Simulation summary

an adlayer of CH3 on Ru(10-15), 1.35 nm² cell
functional: optB88-vdW//rev-vdW-DF2
remark: the surface itself rearranges; a forced packing, past saturation
mean adsorption energy per adsorbate at 14.8 per nm² (negative values mean binding): -1.28 eV